{"compound": "ordered Ge0.25Si0.75", "space_group": "P3m1, trigonal", "system": "+2% biaxial strain in the (10-10) plane, other dimensions held", "method": "LDA", "lowest zone-center optical phonon frequency (negative if imaginary) [1/cm]": 92.60}
{"compound": "MgNa", "space_group": "Pmmn, orthorhombic", "method": "MACE-MPA-0 (machine-learned potential)", "remark": "without LO-TO splitting", "highest-frequency Γ mode without LO–TO splitting [1/cm]": 189}
{"compound": "MgSnH3", "space_group": "Cmcm", "method": "GGA-PBEsol", "mean atomic volume [Å3/atom]": 12.0}
{"compound": "GeSi2N4", "space_group": "Pm, monoclinic", "system": "+3.38% shear strain between [001] and [010]", "method": "GGA-PBEsol", "⟨dNN⟩ [Å]": 1.749, "minimum first-shell distance around Si [Å]": 1.724, "longest Si–neighbour distance in the first coordination sphere [Å]": 1.767}